* Mg3 Nb6 O11 (P-3m1), (0001)-plane biaxial strain: -2.25%: MGGAC calculated Eg 0.54 eV
* Cd1 Pb1 Se3 Sn1 (I4mm): PBEsol mean atomic volume 25.9 Å3/atom
* MgScAl6 (P4/mmm), -1% biaxial strain in the (001) plane: MS-B86bl electronic density of states near the Fermi level (within about 0.2 eV) 0.375 states/eV per atom, energy difference ΔE with respect to the unstrained lattice 1.990 meV per atom, direction-averaged in-plane stress σip (positive for tension) -1.837 GPa
* Al2 Co1 O8 S1 (Cmmm): HSE06 maximum distance from Al to its first-shell neighbors 2.010 Å
* Cl1 H1 Li2 (R-3m), (0001)-plane biaxial strain: +2%: PBEsol lattice strain perpendicular to the (0001) planes -0.802 %
* SbGaO2Se (P4mm), -1.5% biaxial strain in the (001) plane: MS2 calculated smallest direct gap 1.978 eV
* Mo3Co3Pt2 (Pmm2): EAM (force field) lowest optical phonon frequency at Γ (imaginary shown as negative) 53.57 cm⁻¹
* Cu2 Ga1 Y4 Zn1 (R-3m): r2SCAN lattice parameter along the a axis 4.979 Å, cell length c 24.47 Å, theoretical density 5.859 g/cc, mean nearest-neighbour distance 3.014 Å